crystal & case & theory & remark & result \\
\hline
Ni(Me-amd)2 adsorbed on Ni/Si-terminated NiSi(111) precovered with 3.9 CH3 per nm² & 1.54 nm² cell, Me-amd: N,N'-dimethylacetamidinate & rev-vdW-DF2 & this method missed its lab check on clean surfaces; the layer rearranges into a higher form than its reference, and a lower one may exist & E_ads (negative if bound) -3.19 eV; ΔΔE_ads vs. clean surface (positive = weaker binding) 1.69 eV \\
MoI4 on Si-terminated tetragonal MoSi2(112) with 7.3 preadsorbed H atoms per nm² & slab area 1.24 × 10⁻¹⁴ cm² per cell & r²SCAN+rVV10//rev-vdW-DF2 & the same calculation in rev-vdW-DF2 missed its lab check on clean surfaces; the surface itself rearranges; the layer rearranges into a higher form than its reference, and a lower one may exist; it may split as it lands & E_ads (negative if bound) -2.04 eV \\
adsorbed XeF2 on a bare β-Ga2O3 (010) surface & adsorbed as the whole molecule, 0.73 per square nanometre & rev-vdW-DF2//r²SCAN+rVV10 & not checked against measurements; the surface is metastable, as it has a lower form; at best metastable, as a reacted form is lower in r2SCAN+rVV10 & adsorption energy E_ads (negative = exothermic) -0.96 eV \\
Al(CH3)2F adsorbed on Al/Ru-terminated RuAl(110) & - & RPBE//rev-vdW-DF2 & the same calculation in rev-vdW-DF2 missed its lab check; some starts fell apart, so it may be short-lived & E_ads (negative if bound) -0.80 eV; formation energy referenced to solid Al and gas-phase CH4, HF and H2 -0.77 eV \\
I* on Ru(0001) in the presence of 1.9 adsorbed MeCp per nm² & slab area 1.59 × 10⁻¹⁴ cm² per cell & RPBE//rev-vdW-DF2 & the same calculation in rev-vdW-DF2 missed its lab check on clean surfaces & E_ads (negative if bound) -2.87 eV \\
SiHCl3 adsorbed on Co/Si-terminated CoSi(100) precovered with 0.6 iPr-dad per nm² & 1.56 nm² cell, iPr-dad: 1,4-diisopropyl-1,4-diazabutadiene & RPBE//rev-vdW-DF2 & the same calculation in rev-vdW-DF2 missed its lab check on clean surfaces & E_ads (negative if bound) -0.58 eV \\
Rh(hfac)(CO)2 adsorbed on Rh(111) precovered with 11.4 Al per nm² & 1.57 nm² cell, hfac: hexafluoroacetylacetonate & optB88-vdW//rev-vdW-DF2 & the same calculation in rev-vdW-DF2 missed its lab check on clean surfaces; the surface itself rearranges; it may split as it lands; the layer has a lower arrangement that the search missed; the search may have missed a lower arrangement of the layer & E_ads (negative if bound) -5.60 eV \\
HI* on PhEt-covered Mo(110) (1.7 PhEt nm⁻²) & 1.75 nm² cell, PhEt: ethylbenzene & rev-vdW-DF2 & this method missed its lab check on clean surfaces; the search may have missed a lower arrangement of the layer & E_ads (negative if bound) -0.86 eV \\
Zr(NEtMe)4 adsorbed on bare Si0.5Ge0.5(100), with buckled dimers (p(2×2)) & coverage 0.41 per nm², intact & rev-vdW-DF2//r²SCAN+rVV10 & the same calculation in r2SCAN+rVV10 missed its lab check; partly dissociated, with a bond stretched by over 18%; one random arrangement of the alloy & adsorption energy E_ads (negative = exothermic) -3.23 eV \\
Cu(Me-amd) adsorbed on Al/Cu-terminated θ-CuAl2(101) & Me-amd: N,N'-dimethylacetamidinate & optB88-vdW//rev-vdW-DF2 & the same calculation in rev-vdW-DF2 missed its lab check & E_ads (negative if bound) -4.77 eV; formation energy referenced to solid Cu and gas-phase CH4, NH3 and H2 2.62 eV \\
Al(N(CH3)2)2(iPr-amd) adsorbed on Al/Cu-terminated η2-CuAl(001) (axes b < c < a) & iPr-amd: N,N'-diisopropylacetamidinate & optB88-vdW//rev-vdW-DF2 & the same calculation in rev-vdW-DF2 missed its lab check & E_ads (negative if bound) -2.76 eV; formation energy referenced to solid Al and gas-phase CH4, NH3 and H2 5.57 eV \\
HNMe2 adsorbed on AlN(0001), with OH on three in four of the top Al atoms and H2O on the rest & adsorbed as the whole molecule, 1.00 per square nanometre & RPBE-D3//r²SCAN+rVV10 & not checked against measurements; the slab has an unscreened polarization field; the surface is metastable, as it has a lower form; at best metastable, as a reacted form is lower in r2SCAN+rVV10 & adsorption energy E_ads (negative = exothermic) -0.60 eV \\
SiH2I2 adsorbed on Si-terminated CoSi2(111) precovered with 6.3 CH2CHCH2 per nm² & 1.12 nm² cell & rev-vdW-DF2 & this method missed its lab check on clean surfaces; the surface itself rearranges; the search may have missed a lower arrangement of the layer & E_ads (negative if bound) -0.48 eV; ΔΔE_ads vs. clean surface (positive = weaker binding) 0.05 eV \\
Ta(NMe2)5 adsorbed on amorphous HfO2 with 6.7 F per nm² & adsorbed as the whole molecule, 0.84 per square nanometre & HSE06-D3//r²SCAN+rVV10 & not checked against measurements; one small patch, and a learned potential made the glass; the surface is metastable, as it has a lower form; a bond of the surface opens & adsorption energy E_ads (negative = exothermic) -1.94 eV \\
acetylacetone (enol) adsorbed on Ge(100)-(2×1), with one SH and one H on each dimer, and every SH on the same side of the row & adsorbed as the whole molecule, 0.78 per square nanometre & RPBE-D3//r²SCAN+rVV10 & not checked against measurements & adsorption energy E_ads (negative = exothermic) -0.49 eV \\
HF on Al3Ti(110) with Al termination and an F precoverage of 15.0 per nm² & slab area 1.4 × 10⁻¹⁴ cm² per cell & RPBE//rev-vdW-DF2 & the same calculation in rev-vdW-DF2 missed its lab check on clean surfaces; the surface itself rearranges; the layer rearranges into a lower form than its reference; may include a further rebuilding of the surface & E_ads (negative if bound) -0.02 eV; ΔΔE_ads vs. clean surface (positive = weaker binding) 0.12 eV \\
NH2 adsorbed at the bare (110) facet of GaSb & adsorbed as the whole molecule, 0.63 per square nanometre & rev-vdW-DF2//r²SCAN+rVV10 & the same calculation in r2SCAN+rVV10 missed its lab check & adsorption energy E_ads (negative = exothermic) -2.11 eV \\
Hf(NMe2)4 adsorbed on GaAs(100)-(2×2), ending in As dimers with one H each & adsorbed as the whole molecule, 0.78 per square nanometre & r²SCAN+rVV10 & not checked against measurements & adsorption energy E_ads (negative = exothermic) -0.90 eV \\
W(NtBu)2(NMe2)2 adsorbed on bare β-Si3N4(0001) & adsorbed as the whole molecule, 0.67 per square nanometre & rev-vdW-DF2//r²SCAN+rVV10 & not checked against measurements; partly dissociated, with a bond stretched by over 18%; the surface is metastable, as it has a lower form & adsorption energy E_ads (negative = exothermic) -5.14 eV \\
adsorbed AlH2I on Al-terminated Ni2Al3(10-11) & - & optB88-vdW//rev-vdW-DF2 & the same calculation in rev-vdW-DF2 missed its lab check & E_ads (negative if bound) -2.55 eV; formation energy referenced to solid Al and gas-phase HI and H2 -2.80 eV \\
N2O adsorbed on the clean Al(111) surface & adsorbed as the whole molecule, 0.91 per square nanometre & vdW-DF2 & the same calculation in r2SCAN+rVV10 missed its lab check; the slab relaxes otherwise than in r2SCAN+rVV10; at best metastable, as a reacted form is lower in r2SCAN+rVV10 & adsorption energy E_ads (negative = exothermic) -1.50 eV \\
SiF4 adsorbed on low-cristobalite SiO2(101) with a surface F density of 4.9 nm⁻² & adsorbed as the whole molecule, 0.61 per square nanometre & RPBE-D3//r²SCAN+rVV10 & not checked against measurements & adsorption energy E_ads (negative = exothermic) -0.21 eV \\
H2O2 on hydroxylated wurtzite-phase ZnO(0001) carrying 5.6 μ-OH groups per nm² & adsorbed as the whole molecule, 0.92 per square nanometre & RPBE-D3//r²SCAN+rVV10 & not checked against measurements; the slab has an unscreened polarization field; at best metastable, as a reacted form is lower in r2SCAN+rVV10; a bond of the surface opens & adsorption energy E_ads (negative = exothermic) -1.44 eV \\
MeOH adsorbed on diamond(111), with one H on each top C atom & coverage 1.14 per nm², intact & rev-vdW-DF2//r²SCAN+rVV10 & not checked against measurements & adsorption energy E_ads (negative = exothermic) -0.17 eV \\
N2O on the (111) face of fluorinated bixbyite Y2O3 with 3.1 bridging F/nm² & adsorbed as the whole molecule, 0.52 per square nanometre & RPBE-D3//r²SCAN+rVV10 & not checked against measurements & adsorption energy E_ads (negative = exothermic) -0.32 eV \\
AlH(CH3)2 adsorbed on (110)-oriented, Al/Ir-terminated IrAl after prior adsorption of 7.8 CH3 per nm² & slab area 1.02 × 10⁻¹⁴ cm² per cell & RPBE//rev-vdW-DF2 & the same calculation in rev-vdW-DF2 missed its lab check on clean surfaces; an adsorbed state may be short-lived & E_ads (negative if bound) 0.18 eV \\
trisilylamine adsorbed on a free monolayer of WSe2 & adsorbed as the whole molecule, 0.66 per square nanometre & r²SCAN+rVV10 & not checked against measurements & adsorption energy E_ads (negative = exothermic) -0.45 eV \\
Cl adsorbed at the Ni termination of δ-Ni2Si(100) (b < a < c axis convention) in the presence of 2.9 pre-adsorbed PF3 per nm² & slab area 1.05 × 10⁻¹⁴ cm² per cell & RPBE//rev-vdW-DF2 & the same calculation in rev-vdW-DF2 missed its lab check on clean surfaces & E_ads (negative if bound) -2.91 eV; ΔΔE_ads vs. clean surface (positive = weaker binding) 0.17 eV \\
O3 adsorbed on Ir(111) precovered with 1.2 (EtCp) per nm² & 1.61 nm² cell & optB88-vdW//rev-vdW-DF2 & the same calculation in rev-vdW-DF2 missed its lab check on clean surfaces; an adsorbed state may be short-lived; it may split as it lands & E_ads (negative if bound) -3.08 eV \\
NH2 adsorbed on hydroxylated MgO(111), with 13.1 bridging OH per nm² & adsorbed as the whole molecule, 1.09 per square nanometre & HSE06-D3//r²SCAN+rVV10 & not checked against measurements & adsorption energy E_ads (negative = exothermic) -0.30 eV \\
MeOH adsorbed on Pt(111), with a quarter layer of O in fcc hollows (2×2) & coverage 0.94 per nm², intact & RPBE & not checked against measurements & adsorption energy E_ads (negative = exothermic) -0.08 eV \\
SiMe3Cl adsorbed on TiN(111), with a full layer of F in the places of the next N & adsorbed as the whole molecule, 1.08 per square nanometre & r²SCAN+rVV10 & not checked against measurements; an idealized termination; at best metastable, as a reacted form is lower in r2SCAN+rVV10 & adsorption energy E_ads (negative = exothermic) -0.36 eV \\